Calculations on monoclinic Na2LiTl3Cu2In2S10 (C2) with r²SCAN yield an enthalpy of formation of -0.69 eV per atom.
Calculations on Pa4N5Te3 (Cmcm) with r²SCAN yield an enthalpy of formation of -1.77 eV per atom.
Calculations on tetragonal Ir7PtBe2Ga6 (P4mm) with r²SCAN yield an enthalpy of formation of -0.50 eV per atom.
Calculations on monoclinic ZnTeO4 (P21/c) with r²SCAN yield an enthalpy of formation of -1.28 eV per atom.